DFT results

wurtzite AlN (space group P6₃mc, No. 186), nitrogen-site oxygen paired with aluminum-site silicon (ON–SiAl), charge +1, spin 1/2, about Cs symmetry, nucleus: Al with 4 N at 1.87 to 1.90 Å, 6.38 Å from the atom with the most spin, mean of 2 alike
functional: r²SCAN on HSE06 geometries
remark: this charge is never the stable one
²⁷Al nuclear quadrupole coupling constant (NQCC): 2.06 MHz
∫(ρ↑ − ρ↓) dV over the atom's Voronoi cell: 0.002 electrons

α-Al₂O₃, aluminum-site yttrium paired with aluminum-site yttrium (YAl–YAl), charge -1, spin 1/2, about C1 symmetry, nucleus: Al with 6 O at 1.79 to 2.05 Å, 4.91 Å from the atom with the most spin
functional: r²SCAN on HSE06 geometries
²⁷Al nuclear quadrupole coupling constant (NQCC): -11.7 MHz
∫(ρ↑ − ρ↓) dV over the atom's Voronoi cell: 0.009 electrons